{"compound": "Na2BeSiSe4", "space_group": "Pc", "method": "r2SCAN", "energy separation to the next conduction band at the CBM [eV]": 0.21, "minimum energy spacing between the highest and second-highest valence bands near the band edge [eV]": 0.04, "smallest principal effective mass of holes [m₀]": 0.53, "largest principal effective mass of holes [m₀]": 4.95, "energy separation between the VBM and the opposite-spin valence band edge [eV]": 0.00, "separation ΔE between the top valence band and the next lower band at the hole band edge [eV]": 0.13}
{"compound": "cubic Al1 Ge1 La1 O6 Sr1", "space_group": "#216", "method": "r2SCAN", "energy separation to the next conduction band at the CBM [eV]": 0.69, "minimum energy spacing between the highest and second-highest valence bands near the band edge [eV]": 0.00, "smallest principal effective mass of holes [m₀]": 1.71, "largest principal effective mass of holes [m₀]": 1.71, "energy separation between the VBM and the opposite-spin valence band edge [eV]": 0.00, "separation ΔE between the top valence band and the next lower band at the hole band edge [eV]": 0.00}
{"compound": "GeSi2O6", "space_group": "P42/mnm", "method": "r²SCAN+rVV10", "energy separation to the next conduction band at the CBM [eV]": 0.99, "minimum energy spacing between the highest and second-highest valence bands near the band edge [eV]": 0.58, "smallest principal effective mass of holes [m₀]": 1.16, "largest principal effective mass of holes [m₀]": 1.81, "energy separation between the VBM and the opposite-spin valence band edge [eV]": 0.00, "separation ΔE between the top valence band and the next lower band at the hole band edge [eV]": 0.87}
{"compound": "triclinic O24 S2 Se4 Sn3", "space_group": "#2", "method": "r²SCAN+rVV10", "energy separation to the next conduction band at the CBM [eV]": 1.54, "minimum energy spacing between the highest and second-highest valence bands near the band edge [eV]": 0.00, "smallest principal effective mass of holes [m₀]": 5.22, "largest principal effective mass of holes [m₀]": 15.74, "energy separation between the VBM and the opposite-spin valence band edge [eV]": 0.00, "separation ΔE between the top valence band and the next lower band at the hole band edge [eV]": 0.06}
{"compound": "ZnBe4S5", "space_group": "I-4", "method": "r2SCAN", "energy separation to the next conduction band at the CBM [eV]": 1.23, "minimum energy spacing between the highest and second-highest valence bands near the band edge [eV]": 0.00, "smallest principal effective mass of holes [m₀]": 0.75, "largest principal effective mass of holes [m₀]": 0.77, "energy separation between the VBM and the opposite-spin valence band edge [eV]": 0.00, "separation ΔE between the top valence band and the next lower band at the hole band edge [eV]": 0.00}
{"compound": "SiC", "space_group": "Aem2", "method": "r2SCAN", "energy separation to the next conduction band at the CBM [eV]": 0.59, "minimum energy spacing between the highest and second-highest valence bands near the band edge [eV]": 0.01, "smallest principal effective mass of holes [m₀]": 0.74, "largest principal effective mass of holes [m₀]": 1.35, "energy separation between the VBM and the opposite-spin valence band edge [eV]": 0.00, "separation ΔE between the top valence band and the next lower band at the hole band edge [eV]": 0.25, "measured": "SiC (4H, P63mc): hole mass = 1 m_e (300 K)"}
{"compound": "spinel ZnGa2O4", "space_group": "#227", "method": "r²SCAN+rVV10", "energy separation to the next conduction band at the CBM [eV]": 3.58, "minimum energy spacing between the highest and second-highest valence bands near the band edge [eV]": 0.00, "smallest principal effective mass of holes [m₀]": 2.05, "largest principal effective mass of holes [m₀]": 2.05, "energy separation between the VBM and the opposite-spin valence band edge [eV]": 0.00, "separation ΔE between the top valence band and the next lower band at the hole band edge [eV]": 0.38}
{"compound": "Cs3AuI2", "space_group": "P-3m1", "method": "r²SCAN+rVV10", "energy separation to the next conduction band at the CBM [eV]": 0.40, "minimum energy spacing between the highest and second-highest valence bands near the band edge [eV]": 0.61, "smallest principal effective mass of holes [m₀]": 2.03, "largest principal effective mass of holes [m₀]": 3.92, "energy separation between the VBM and the opposite-spin valence band edge [eV]": 0.00, "separation ΔE between the top valence band and the next lower band at the hole band edge [eV]": 0.80}